{"compound": "amorphous SiO₂ surface with an OH density of 4.1 nm⁻²", "system": "MoO2Cl2 adsorbed on a full inhibitor layer of 1,3-diisopropylimidazol-2-ylidene (bound by IiPr + H* → C9H17N2*; 0.7 per nm²), lateral cell area: 1.45 nm²", "method": "ωB97M-V//r²SCAN+rVV10", "remark": "not checked against measurements; one patch of a glass that a learned potential made; the slab has a lower form", "energy change on adsorption of the intact molecule (negative if bound) [eV]": -1.73}